ωB97X-D3(BJ) run on reactant adduct in the vapor-phase ligand-exchange step WH₂(O)Cl₂ + BH₃ → WH₃(O)Cl + BH₂Cl, singlet finished: molar entropy at 298 K and 1 bar referenced to the isolated reactants = -155.4 J/(mol K), length of the additional W-B bond between the two reactants = 2.18 Å, Mayer bond order of the additional W–B bond between the two reactants = 0.61, length of the additional W-H bond between the two reactants = 2.14 Å, Mayer bond order of the additional W–H bond between the two reactants = 0.19, length of the additional H-B bond between the two reactants = 1.30 Å
ωB97X-D3(BJ) run on reactant complex of the gas-phase abstraction Ru(MeCp)2 + Cl → Ru(cyclo[C(CH2)CHCHCHCH])(MeCp) + HCl, doublet finished: molar entropy at 298 K and 1 bar referenced to the isolated reactants = -111.4 J/(mol K), length of the additional Ru-Cl bond between the two reactants = 2.80 Å, Mayer bond order of the additional Ru–Cl bond between the two reactants = 0.49, Hirshfeld charge of the first reactant fragment = 0.41 e, Nα − Nβ on the first reactant fragment = 0.72
ωB97X-D3(BJ) run on product complex of the gas-phase protolysis Rh(hfac)(CO)2 + CH3CH(CH3)OH → Rh(CH3CH(CH3)O)(CO)2 + Hhfac, singlet; Hhfac: hexafluoroacetylacetone (enol), hfac: hexafluoroacetylacetonate finished: molar entropy at 298 K and 1 bar referenced to the isolated reactants = -169.1 J/(mol K), length of the additional Rh-C bond between the two reactants = 2.31 Å, Mayer bond order of the additional Rh–C bond between the two reactants = 0.20, length of the additional Rh-H bond between the two reactants = 1.80 Å, Mayer bond order of the additional Rh–H bond between the two reactants = 0.28, length of the additional O-H bond between the two reactants = 1.69 Å
ωB97X-D3(BJ) run on the product complex of the gas-phase abstraction Ti(CH3)Cl3 + SiH3 → Ti(CH3)Cl2 + SiH3Cl, doublet finished: molar entropy at 298 K and 1 bar referenced to the isolated reactants = -125.8 J/(mol K), Hirshfeld charge of the first reactant fragment = -0.23 e, Nα − Nβ on the first reactant fragment = 0.99
ωB97X-D3(BJ) run on the product complex of the gas-phase ligand exchange SiHF3 + AlH3 → SiH2F2 + AlH2F, singlet finished: molar entropy at 298 K and 1 bar referenced to the isolated reactants = -133.1 J/(mol K), length of the additional F-Al bond between the two reactants = 1.98 Å, Mayer bond order of the additional F–Al bond between the two reactants = 0.36, Hirshfeld charge of the first reactant fragment = -0.09 e
ωB97X-D3(BJ) run on post-reaction complex of the ligand exchange RuCl₂(CO)₃ + Zn(C₂H₅)₂ → Ru(C₂H₅)Cl(CO)₃ + Zn(C₂H₅)Cl in the gas phase, singlet finished: molar entropy at 298 K and 1 bar referenced to the isolated reactants = -193.2 J/(mol K), length of the additional Cl-Zn bond between the two reactants = 2.33 Å, Mayer bond order of the additional Cl–Zn bond between the two reactants = 0.51, Hirshfeld charge of the first reactant fragment = -0.05 e
ωB97X-D3(BJ) run on post-reaction complex of the ligand exchange WF₆ + GeH₄ → WHF₅ + GeH₃F in the gas phase, singlet finished: molar entropy at 298 K and 1 bar referenced to the isolated reactants = -114.1 J/(mol K), Hirshfeld charge of the first reactant fragment = -0.28 e
ωB97X-D3(BJ) run on an intermediate of the gas-phase ligand exchange Rh(CH2CHCH2)3 + Al(N(CH3)2)3 → Rh(CH2CHCH2)2(N(CH3)2) + Al(CH2CHCH2)(N(CH3)2)2, singlet, with both the old and the new bonds finished: molar entropy at 298 K and 1 bar referenced to the isolated reactants = -221.1 J/(mol K), Hirshfeld charge of the first reactant fragment = 0.18 e